Calculated properties

| formula | system | method | remark | result |
|---|---|---|---|---|
| precursor complex in the gas-phase ligand metathesis of Si(OCH3)4 with Al(CH3)3 giving Si(CH3)(OCH3)3 and Al(CH3O)(CH3)2 | spin singlet | ωB97X-D3(BJ) | - | Si–O separation for the bond that undergoes scission in the reaction 1.68 Å; MBO of the Si–O bond that breaks in the reaction 0.97; Al–C separation for the bond that undergoes scission in the reaction 1.97 Å; MBO of the Al–C bond that breaks in the reaction 1.04; r_Si–C (bond formed during the reaction) 3.63 Å; bond order (Mayer) of the Si–C bond formed on going from reactants to products 0.00 |
| clean (110) facet of W | tetrakis(dimethylamido)hafnium adsorbed on a full inhibitor layer of butyl(dimethylamino)dimethylsilane (bound by SiMe2(nBu)(NMe2) → SiC8H20N* + ½ H2; 2.0 per nm²), 1.48 nm² periodic slab model | r²SCAN+rVV10 | - | closest H···H contact between the adsorbed molecule and the inhibitor layer 2.10 Å; z(Hf, precursor) − z(top heavy atom, undisturbed layer) 0.0 Å; net Bader charge on the adsorbed molecule 0.01 e |
| gas-phase ion-pair formation e⁻ + AlMe(acac) → Al(acac)⁺ + CH3⁻ + e⁻ | acac: acetylacetonato | B2GP-PLYP-D3(BJ)//ωB97X-D3(BJ) | not checked against measurements | thermochemical threshold at 0 K 8.62 eV |
| bond scission in adsorbed CH3NH2 yielding CH2NH2* + H* on the Si/Ti-terminated (131) plane of the C54 polymorph of TiSi2 (Miller indices for a < b < c) | - | r²SCAN+rVV10//rev-vdW-DF2 | the same calculation in rev-vdW-DF2 missed its lab check | forward activation barrier from the adsorbed reactant 1.05 eV; transition-state energy relative to the gas-phase reactant -0.69 eV |
| α-cristobalite SiO2(101) terminated by 4.9 non-geminal single silanol groups per nm² | reaction O-MoCl4* + Si2H6 → O-MoHCl3* + SiH2(SiH3)Cl (ligand swap with a co-reactant; following O-H* + MoCl5 → O-MoCl4* + HCl; the grafted Mo is bonded to one O of the surface), 1.63 nm² simulation cell | transition-state theory on HSE06-D3(BJ)//r²SCAN+rVV10 | not checked against measurements | log10 k (s⁻¹) for barrier crossing from the adsorbed state, 300 °C 5.3; log10 k (s⁻¹) for barrier crossing from the adsorbed state, 400 °C 6.2 |
| amorphous-phase Ga2O3 | O atom (bonded to 4 Ga; to 3 Ga without the defect; 3.40 Å from the defect) at an O vacancy (charge +2; the missing O was bonded to 3 Ga; nearest metals Ga at 2.1 Å, Ga at 2.4 Å, Ga at 3.0 Å, Ga at 3.2 Å and Ga at 3.5 Å) | HSE06 on r²SCAN geometries | such values missed their lab check; a learned potential made the glass; the structure isn't a minimum in HSE06; includes a lasting rearrangement of the glass | C_Q (e²qQ/h) of ¹⁷O 3.82 MHz |
| gas-phase reaction BiMe2(NHMe) → BiMe2 + NHMe | - | a collision-limit estimate on ωB97M(2)//PBE0-D3(BJ) | not checked against measurements | upper-bound log10 k(p→∞) at 200 °C, with k in s⁻¹ -4.5; upper-bound log10 k(p→∞) at 300 °C, with k in s⁻¹ -0.4; upper-bound log10 k(p→∞) at 400 °C, with k in s⁻¹ 2.4 |
| amorphous mixed oxide of indium, gallium and zinc in the atomic proportions 1:1:4 | O atom (bonded to 1 In, 1 Ga and 1 Zn at 1.80 to 2.10 Å), defect-free, melt-quenched sample 3 | LAK on r²SCAN geometries | such values missed their lab check; a learned potential made the glass | C_Q (e²qQ/h) of ¹⁷O 4.95 MHz |